monoclinic ordered W0.25Mo0.75S2 in Pm, monoclinic was studied in PBE+D3(BJ), where its enthalpy of formation equals -0.8 eV/atom.
monoclinic SnSi2 (tin silicide) in Cm, monoclinic was studied in PET-MAD-S 1.6 (machine-learned potential), where its enthalpy of formation equals 0.1 eV/atom.
Within rev-vdW-DF2, monoclinic TiPtS4 (titanium platinum sulfide) in P2/m, monoclinic is found to have an enthalpy of formation of -0.9 eV/atom.
tetragonal VMo4Si10 (vanadium molybdenum silicide) in I4/mmm, tetragonal was studied in GGA-PBEsol, where its enthalpy of formation equals -0.6 eV/atom.
TiSnSe4 in Imma was studied in MS2 (remark: doubtful: it includes the strain energy of another functional's geometry), where its enthalpy of formation equals -0.7 eV/atom.
tetragonal ordered Sc0.5In0.25Al0.25N in P4/mmm, tetragonal was studied in PET-OMAD-S (machine-learned potential), where its enthalpy of formation equals -1.2 eV/atom.
Within PET-OMAD-S (machine-learned potential), K2Cu2SeTe in P4mm is found to have an enthalpy of formation of -0.5 eV/atom.
monoclinic F3 N3 Re2 in C2, monoclinic was studied in rev-vdW-DF2 (remark: doubtful: it includes the strain energy of another functional's geometry), where its enthalpy of formation equals -1.0 eV/atom.
Within MACE-MPA-0 (machine-learned potential), NiPtS2 in P-3m1 is found to have an enthalpy of formation of -0.1 eV/atom.
Heusler VNi2Sn was studied in GGA-PBEsol, where its enthalpy of formation equals -0.2 eV/atom.
Within r2SCAN+D3(BJ), rhombohedral Ga1 Se1 Te1 Tl1 in R3m, rhombohedral (remark: doubtful: it includes the strain energy of another functional's geometry) is found to have an enthalpy of formation of -0.3 eV/atom.
Within GGA-PBE, tetragonal Cd1 Se1 Sn1 Te1 in P4/mmm, tetragonal is found to have an enthalpy of formation of -0.4 eV/atom.
Within GGA-PBE, orthorhombic ordered In0.75Ga0.25P0.25Sb0.75 in Pmm2, orthorhombic is found to have an enthalpy of formation of -0.1 eV/atom.
orthorhombic Ir-Cu-Al compound Ir3CuAl12 in Pmm2, orthorhombic was studied in DFT-LDA (remark: doubtful: it includes the strain energy of another functional's geometry), where its enthalpy of formation equals -0.5 eV/atom.
CaRuO2Te in P4/mmm was studied in SevenNet-l3i5 (machine-learned potential), where its enthalpy of formation equals -0.8 eV/atom.
monoclinic Ge2 Se3 Sn1 in Cm, monoclinic was studied in GGA-PBE, where its enthalpy of formation equals -0.3 eV/atom.
Within r2SCAN meta-GGA, orthorhombic ordered Zr0.5Ti0.5TaSi2 in Pmmm, orthorhombic (remark: doubtful: it includes the strain energy of another functional's geometry) is found to have an enthalpy of formation of -0.4 eV/atom.
Within GGA-PBEsol, monoclinic CuIn2Al3O8 (copper indium aluminum oxide) in Cm, monoclinic (remark: doubtful: it includes the strain energy of another functional's geometry) is found to have an enthalpy of formation of -2.2 eV/atom.
trigonal C1 Ge2 Sn1 Zr2 in P3m1, trigonal was studied in rev-vdW-DF2, where its enthalpy of formation equals 0.2 eV/atom.
Within DFT-LDA, V4CN3 in Pmmm (remark: doubtful: it includes the strain energy of another functional's geometry) is found to have an enthalpy of formation of -1.2 eV/atom.
Within GGA-PBEsol, AuAgGa2 in Fm-3m is found to have an enthalpy of formation of -0.1 eV/atom.
Within MACE-MPA-0 (machine-learned potential), YLuAl2O6 in R3 is found to have an enthalpy of formation of -3.4 eV/atom.
monoclinic ordered Sc0.5Al0.5N in C2/m, monoclinic was studied in PW91 (remark: doubtful: it includes the strain energy of another functional's geometry), where its enthalpy of formation equals -1.5 eV/atom.
A 2D slab of ordered W0.5Mo0.5Se2 was studied in rSCAN (remark: doubtful: it includes the strain energy of another functional's geometry), where its enthalpy of formation equals -0.7 eV/atom.
Within AM05, trigonal CsRbZrF6 (cesium rubidium zirconium fluoride) in P-3m1, trigonal (P-3m1 configuration, 0% heteroatomic pairs) (remark: doubtful: it includes the strain energy of another functional's geometry) is found to have an enthalpy of formation of -3.3 eV/atom.
Within MACE-MPA-0 (machine-learned potential), orthorhombic In2GaSb3 (indium gallium antimonide) in Imm2, orthorhombic is found to have an enthalpy of formation of -0.1 eV/atom.
hexagonal tantalum disilicide in P6/mmm, hexagonal was studied in GGA-PBEsol, where its enthalpy of formation equals -0.1 eV/atom. As measured, TaSi2 (P6222) has a formation enthalpy of -119.3 kJ/mol, or -0.4122 eV/atom (298 K).
ZrHfInC in P-6m2 was studied in rev-vdW-DF2 (remark: doubtful: it includes the strain energy of another functional's geometry), where its enthalpy of formation equals -0.8 eV/atom.
BaCaMn2O6 in P4/mmm was studied in SCAN (remark: not the ground state; doubtful: it includes the strain energy of another functional's geometry), where its enthalpy of formation equals -2.6 eV/atom.
Within PET-OMat-S (machine-learned potential), Co3Ni2Si10 in I4/mmm is found to have an enthalpy of formation of -0.4 eV/atom.
hexagonal ordered Ta0.5Nb0.5N in P-6m2, hexagonal was studied in DFT-LDA (remark: doubtful: it includes the strain energy of another functional's geometry), where its enthalpy of formation equals -1.6 eV/atom.
Within GGA-PBEsol, monoclinic ordered CdSe0.5Te0.5 in Cm, monoclinic is found to have an enthalpy of formation of -0.5 eV/atom.